LAK on r2SCAN geometries gives an In atom (bonded to 6 O; 2.47 Å from the defect) at interstitial H (charge -1; as H on metal; nearest metals Zn at 1.6 Å, In at 2.3 Å, In at 2.5 Å, Zn at 2.8 Å and In at 3.1 Å) in amorphous In-Zn mixed oxide with a molar In-to-Zn ratio of 1:2 (remark: such values missed their lab check, which had only other elements; a learned potential made the glass; the structure isn't a minimum in HSE06; usually not the lowest form at this charge; includes a lasting rearrangement of the glass) a quadrupole coupling C_Q of ¹¹⁵In of 158 MHz.

r2SCAN predicts that an In atom (bonded to 5 O; 2.84 Å from the defect) at interstitial H (charge -1; as a hydroxyl; nearest metals Zn at 2.4 Å, Zn at 2.5 Å, In at 2.7 Å, In at 2.8 Å and Ga at 3.2 Å) in amorphous InGaZnO4 (cooled at 270 K/ps) (remark: such values missed their lab check, which had only other elements; a learned potential made the glass; metals trap two of the electrons, and in HSE06 such forms are almost never as stable as charge +1) has a quadrupole coupling C_Q of ¹¹⁵In of -154 MHz and a field-gradient asymmetry η of 0.51.

r2SCAN predicts that an In atom (bonded to 5 O; 3.03 Å from the defect) at interstitial H (charge -1; as a hydroxyl; nearest metals Zn at 2.3 Å, Ga at 2.3 Å, Zn at 2.6 Å, Zn at 2.7 Å and In at 2.7 Å) in amorphous phase of In-Ga-Zn-O with 4:2:3 cation stoichiometry (remark: such values missed their lab check, which had only other elements; a learned potential made the glass; metals trap two of the electrons, and in HSE06 such forms are almost never as stable as charge +1) has a quadrupole coupling C_Q of ¹¹⁵In of 177 MHz and a field-gradient asymmetry η of 0.89.

HSE06 on r2SCAN geometries gives an In atom (bonded to 5 O; 3.78 Å from the defect) at an O vacancy (charge +2; the missing O was bonded to 3 In; nearest metals In at 2.1 Å, In at 2.2 Å, In at 2.6 Å, In at 2.7 Å and Zn at 3.6 Å) in amorphous phase of In-Ga-Zn-O with 3:1:2 cation stoichiometry (remark: such values missed their lab check, which had only other elements; a learned potential made the glass; the sign means little, as η is near 1) a quadrupole coupling C_Q of ¹¹⁵In of -88 MHz.

HSE06 on r2SCAN geometries gives an In atom (bonded to 5 O; 3.67 Å from the defect) at an O vacancy (charge +2; the missing O was bonded to 1 In and 3 Zn; nearest metals Zn at 2.4 Å, Zn at 2.4 Å, Zn at 2.4 Å, In at 2.6 Å and Zn at 3.1 Å) in amorphous phase of In-Ga-Zn-O with 1:1:4 cation stoichiometry (remark: such values missed their lab check, which had only other elements; a learned potential made the glass; includes a lasting rearrangement of the glass) a quadrupole coupling C_Q of ¹¹⁵In of 212 MHz.

r2SCAN gives an In atom (bonded to 6 O; 2.84 Å from the defect) at interstitial H (charge -1; as H on metal; nearest metals In at 1.9 Å, In at 2.0 Å, In at 2.8 Å, In at 2.8 Å and In at 3.1 Å) in am-In2O3 (remark: such values missed their lab check, which had only other elements; a learned potential made the glass; usually not the lowest form at this charge; includes a lasting rearrangement of the glass) a quadrupole coupling C_Q of ¹¹⁵In of 309 MHz and a field-gradient asymmetry η of 0.53.

LAK on r2SCAN geometries gives an In atom (bonded to 5 O; to 6 O without the defect; 2.53 Å from the defect) at an O vacancy (charge 0; the missing O was bonded to 3 In and 1 Ga; nearest metals In at 1.9 Å, In at 2.2 Å, In at 2.5 Å, Ga at 3.1 Å and Ga at 3.5 Å) in amorphous In-Ga mixed oxide with a molar In-to-Ga ratio of 3:1 (remark: such values missed their lab check, which had only other elements; a learned potential made the glass; it may ionize in a larger cell; includes a lasting rearrangement of the glass; the sign means little, as η is near 1) a quadrupole coupling C_Q of ¹¹⁵In of 282 MHz.

r2SCAN predicts that an In atom (bonded to 5 O at 2.06 to 2.22 Å) in amorphous In-Ga-Zn oxide (In:Ga:Zn = 5:1:6) (defect-free, quenched sample 3) (remark: such values missed their lab check, which had only other elements; a learned potential made the glass) has a quadrupole coupling C_Q of ¹¹⁵In of 117 MHz and a field-gradient asymmetry η of 0.61.

LAK on r2SCAN geometries predicts that an In atom (bonded to 6 O; 3.33 Å from the defect) at an O vacancy holding one H (charge +1; as H on metal; the missing O was bonded to 1 In and 2 Ga; nearest metals Ga at 1.8 Å, In at 2.3 Å, Ga at 2.7 Å, In at 3.6 Å and In at 3.6 Å) in amorphous phase of In-Ga-Zn-O with 4:1:1 cation stoichiometry (remark: such values missed their lab check, which had only other elements; a learned potential made the glass; the sign means little, as η is near 1) has a quadrupole coupling C_Q of ¹¹⁵In of -120 MHz.

r2SCAN predicts that an In atom (with a share of the trapped electrons; neighbours O at 2.07, 2.14, 2.16 and 2.21 Å; nearest metal Ga at 2.68 Å; 2.1 Å from the defect) at an O vacancy holding one H (charge -1; as H on metal; the missing O was bonded to 1 In and 2 Ga; nearest metals Ga at 1.8 Å, Ga at 1.8 Å, In at 2.1 Å, Ga at 3.6 Å and Ga at 3.6 Å) in amorphous phase of In-Ga-Zn-O with 2:3:1 cation stoichiometry (remark: such values missed their lab check, which had only other elements; a learned potential made the glass; it may ionize in a larger cell; metals trap two of the electrons, and in HSE06 such forms are almost never as stable as charge +1) has a quadrupole coupling C_Q of ¹¹⁵In of 344 MHz and a field-gradient asymmetry η of 0.08.

LAK on r2SCAN geometries predicts that an In atom (bonded to 6 O; 3.73 Å from the defect) at interstitial H (charge -1; as a hydroxyl; nearest metals In at 2.4 Å, In at 2.6 Å, In at 2.7 Å, In at 2.8 Å and Ga at 3.1 Å) in amorphous In-Ga mixed oxide with a molar In-to-Ga ratio of 2:1 (remark: such values missed their lab check, which had only other elements; a learned potential made the glass; metals trap two of the electrons, and in HSE06 such forms are almost never as stable as charge +1) has a quadrupole coupling C_Q of ¹¹⁵In of -104 MHz.

LAK on r2SCAN geometries gives an In atom (bonded to 6 O at 2.05 to 2.55 Å) in amorphous phase of In-Ga-Zn-O with 2:1:1 cation stoichiometry (no defects, quench #4) (remark: such values missed their lab check, which had only other elements; a learned potential made the glass; the sign means little, as η is near 1) a quadrupole coupling C_Q of ¹¹⁵In of -219 MHz.